First-principles data

- Y3PdGa12 (No. 123): r2SCAN meta-GGA absorption of a small sphere in water (400 to 700 nm) 10 μm²/μm³, absorption of a small sphere in water (700 to 1350 nm) 3.2 μm²/μm³
- Sc3AuGa5 (P-62m): r2SCAN meta-GGA absorption of a small sphere in water (400 to 700 nm) 9.8 μm²/μm³, absorption of a small sphere in water (700 to 1350 nm) 3.6 μm²/μm³
- Ba2SrCaAu (P4/mmm): r2SCAN meta-GGA absorption of a small sphere in water (400 to 700 nm) 59 μm²/μm³, absorption of a small sphere in water (700 to 1350 nm) 7.1 μm²/μm³
- TiMoGe (No. 62): r2SCAN meta-GGA absorption of a small sphere in water (400 to 700 nm) 11 μm²/μm³, absorption of a small sphere in water (700 to 1350 nm) 4.5 μm²/μm³
- Sc5O7 (C2/m): r2SCAN meta-GGA absorption of a small sphere in water (400 to 700 nm) 5.2 μm²/μm³, absorption of a small sphere in water (700 to 1350 nm) 19 μm²/μm³
- Y2Ir3ZnGa4 (No. 115): r2SCAN meta-GGA absorption of a small sphere in water (400 to 700 nm) 20 μm²/μm³, absorption of a small sphere in water (700 to 1350 nm) 4.9 μm²/μm³
- ThCr2Si2-type YbIr2Si2: r2SCAN meta-GGA absorption of a small sphere in water (400 to 700 nm) 20 μm²/μm³, absorption of a small sphere in water (700 to 1350 nm) 5.9 μm²/μm³
- Ba2Ca3InAl5 (P-6m2): r2SCAN meta-GGA absorption of a small sphere in water (400 to 700 nm) 20 μm²/μm³, absorption of a small sphere in water (700 to 1350 nm) 7.1 μm²/μm³
- LiLa2Ni4Si3 (No. 115): r2SCAN meta-GGA absorption of a small sphere in water (400 to 700 nm) 20 μm²/μm³, absorption of a small sphere in water (700 to 1350 nm) 7.0 μm²/μm³
- YPd2Al (P63/mmc): r2SCAN meta-GGA absorption of a small sphere in water (400 to 700 nm) 29 μm²/μm³, absorption of a small sphere in water (700 to 1350 nm) 4.2 μm²/μm³
- Sn3IrS8 (No. 12): r²SCAN+rVV10 absorption of a small sphere in water (400 to 700 nm) 4.7 μm²/μm³, absorption of a small sphere in water (700 to 1350 nm) 4.2 μm²/μm³
- Sr3LaMg8 (No. 160): r2SCAN meta-GGA absorption of a small sphere in water (400 to 700 nm) 32 μm²/μm³, absorption of a small sphere in water (700 to 1350 nm) 3.9 μm²/μm³
- YNiGe (Pnma): r2SCAN meta-GGA absorption of a small sphere in water (400 to 700 nm) 15 μm²/μm³, absorption of a small sphere in water (700 to 1350 nm) 7.3 μm²/μm³
- Zr2AgAl (Pmmm): r2SCAN meta-GGA absorption of a small sphere in water (400 to 700 nm) 17 μm²/μm³, absorption of a small sphere in water (700 to 1350 nm) 5.7 μm²/μm³
- Cu4Ge (Imma): r2SCAN meta-GGA absorption of a small sphere in water (400 to 700 nm) 21 μm²/μm³, absorption of a small sphere in water (700 to 1350 nm) 3.6 μm²/μm³
- Ti5Ru (No. 194): r2SCAN meta-GGA absorption of a small sphere in water (400 to 700 nm) 13 μm²/μm³, absorption of a small sphere in water (700 to 1350 nm) 3.7 μm²/μm³